DFT results

crystal; symmetry; case; method; minimum Ti–N interatomic distance in charge state -3 [angstrom]; magnitude of the Ti displacement from its lattice site for defect charge -3 [angstrom]
Al7BN8; Cm; Ti on B's site, an ordered alloy; DD-RSH-CAM; 2.12; 0.23